First-principles data

When Hg3MgS4 (R3m, rhombohedral) (+2.4% equibiaxial strain in (0001), other strain components zero) is calculated with DFT-PBEsol, the energy relative to the unstrained structure is 11.59 meV per atom and the average in-plane stress (σ_xx + σ_yy)/2 (tensile > 0) is 2.994 GPa.
When Ir3Pd3Ta2Mg4 (P4/mmm, tetragonal) is calculated with HSE12s, the density of electronic states g(E) within roughly 0.4 eV on either side of the Fermi level is 0.454 states/eV per atom.
When In7GaSe5S3 (P3m1) is calculated with rVV10, the formation enthalpy is -0.52 eV per atom.
We ran r2SCAN+rVV10 on Sn2Mo5V (P-4m2, tetragonal) (remark: doubtful: it includes the strain energy of another functional's geometry) and found that its formation enthalpy is -0.03 eV per atom.
When NaCl3 (R-3m, rhombohedral) is calculated with DD-r2SCANH, the computed band-gap energy is 5.09 eV.
When SnCuRhTi (F-43m, cubic) is calculated with HISS, the computed E_g (direct) is 1.632 eV.
We ran rev-vdW-DF2 on MnCa2I6 (P-31m, trigonal) (remark: doubtful) and found that its orientationally averaged effective hole mass (harmonic average) is 1.040 m₀.
When CuAgTa (P4/nmm, tetragonal) (ε_[100] = -0.5%, uniaxial) is calculated with DFT-PBEsol, the density of electronic states g(E) within roughly 0.2 eV on either side of the Fermi level is 0.417 states/eV per atom, the energy relative to the unstrained structure is 0.218 meV per atom and the stress along the uniaxial loading direction (positive for tension) is -0.949 GPa.
Experiment gives Fe5Ge3 (B8_2, P63/mmc) a saturation moment per atom of 1 μB (0 K). When Fe5Ge3 (I4/mcm, tetragonal) is calculated with BEEF-vdW, the magnetic moment is 1.27 μB/atom.
We ran DFT (LDA) on MoTi3Si4 (Pm, monoclinic) (-4.5% equibiaxial strain in (001), other strain components zero) and found that its computed band-gap energy is 0.00 eV.
We ran MACE-MPA-0 (machine-learned potential) on TaNaO2 (P6_3/mmc, hexagonal) and found that its formation enthalpy is -2.24 eV per atom.
When AgYBa2O4 (P4/mmm, tetragonal) (pressure: 5 GPa) is calculated with DFT (r2SCAN), the volume is 19.1 A^3/atom.